compound & case & method & remark & Ru 3d5/2 core-level shift with respect to the substrate line [eV] \\
\hline
bare RuAl(110) & surface Ru atom (bonded to 6 Al and 4 Ru, and to Cl of the adsorbate; 0.1 Å above the adsorbate-free surface's top heavy atom; one of 4 alike) beside intact adsorbed ZrCl4, coverage 1.00 per nm² & PBEsol ΔSCF on r2SCAN+rVV10 geometries & its lab check passed, but had no case like this & -0.05 \\